Simulation summary

When Rb2MnI6 in Fm-3m is calculated with SevenNet-l3i5 (machine-learned potential), the arithmetic mean of the Voigt and Reuss shear moduli is 2.20 GPa, the isotropic Young's modulus in the Voigt–Reuss–Hill (VRH) scheme is 6.02 GPa, the C11 is 10.07 GPa, the C12 is 6.68 GPa, the C44 is 2.61 GPa and the VRH Poisson's ratio is 0.371.
When ilmenite NiO₃Ti in R3̄, rhombohedral (uniaxially strained by -1% along [0001]) is calculated with HSE06, the highest spin magnetic moment among all atomic sites is 1.718 μB, the elastic strain energy is 0.805 meV/atom and the uniaxial stress (tension positive) is -2.366 GPa. Measurements on unstrained NiO3Ti (ilmenite, R-3) find an ordered moment of 2.25 μB (for Ni).
We ran SevenNet-0 (machine-learned potential) on Li₂S₆SiTl₂ in Cc, monoclinic and found that its bulk modulus is 21 GPa.
When Ru₃V₂Y in P4/mmm, tetragonal is calculated with MACE-MPA-0 (machine-learned potential), the bulk modulus is 172 GPa.
We ran AM05 on Sr4MgZn3 in I4/mmm and found that its density of states within about 0.4 eV of the Fermi energy is 0.712 states/eV per atom.
We ran TM on GaSiTa₆ in P6̄m2, hexagonal and found that its density of states within about 0.2 eV of the Fermi energy is 1.196 states/eV per atom.
When Rn in Fm-3m is calculated with MN15-L (remark: doubtful), the direction-averaged hole mass mh (harmonic mean) is 1.431 m0.
When Gd₂MoO₂ in I4/mmm, tetragonal is calculated with PBEsol, the net magnetization is 3.57 Bohr magnetons per atom.
When AsKLiTl in R3m, rhombohedral is calculated with PBEsol, the enthalpy of formation is -0.40 eV atom⁻¹.
When Mn₄NbO₉Ta in P3c1, trigonal (in the unit cell of Mg₄TaNbO₉) is calculated with r2SCAN, the average nearest-neighbor distance is 1.955 Å and the average Mn-site bond length (6 nearest neighbors) is 2.117 Å.
When Ga₄Mn in Im3̄m, cubic (ε_biax = +2% in the (110) plane, all other strains zero) is calculated with SevenNet-0 (machine-learned potential) (remark: not the ground state), the elastic strain energy is 8.688 meV/atom and the direction-averaged in-plane stress σip (positive for tension) is 3.677 GPa.
When CoAs2O6 in P-31m is calculated with PBEsol, the cell volume per atom is 9.9 Å³/atom.
When Fe₂La₂O₃S₂ in I4/mmm, tetragonal (treated as non-magnetic) is calculated with AM05 (remark: doubtful: it includes the strain energy of another functional's geometry), the ΔE relative to the FM-initialized calculation is 396.8 meV per Fe atom.
We ran PBEsol on CaMgCo2Si2 in P-3m1 and found that its net magnetization is 0.09 Bohr magnetons per atom.
We ran r2SCAN on TlYbBr3 in Pm-3m and found that its electron band mass is 0.46 m0.
When Cd₃GaSr₄ in Pmm2, orthorhombic is calculated with HISS, the density of states within about 0.2 eV of the Fermi energy is 0.630 states/eV per atom.